Q: What does PBE0-D3(BJ)//ωB97X-D3(BJ) give for the gas-phase dissociation MeNO2 → CH2NO2 + H (parent molecule: nitromethane) (remark: not checked against measurements)?
A: The bond dissociation energy at 0 K is 4.13 eV.